Simulation summary

Formula  System  Functional  Remark  log10 of the reactive sticking coefficient at 300 °C, neglecting site blocking by the layer
decomposition of AlH3(N(CH3)3)* to AlH3* + N(CH3)3* on Ru(0001) with a preadsorbed F layer of 11.8 nm⁻²  1.02 nm² cell  harmonic transition-state theory on rev-vdW-DF2  this method missed its lab check on clean surfaces' barriers; any barrier to entering the layer is left out; only an estimate, as no saddle converged; may be too fast, as any rise to the separated fragments isn't counted  0.0
reaction H2O2* → 2 OH* on Ir(111) precovered with 1.9 hfac per nm²  1.61 nm² cell, hfac: hexafluoroacetylacetonate  harmonic transition-state theory on rev-vdW-DF2  this method missed its lab check on clean surfaces' barriers; the saddle has no imaginary mode on a rigid slab; any barrier to entering the layer is left out; the saddle is mainly another motion than the bond's breaking  0.0
H loss from adsorbed (CH3)2NNH2 to give CH3N(CH2)NH2* and H* on Mo(110) after preadsorption of 2.3 C5H5 per nm²  1.75 nm² cell  harmonic transition-state theory on r²SCAN+rVV10//rev-vdW-DF2  the same calculation in rev-vdW-DF2 missed its lab check on clean surfaces' barriers; any barrier to entering the layer is left out; may be too fast, as any rise to the separated fragments isn't counted  0.0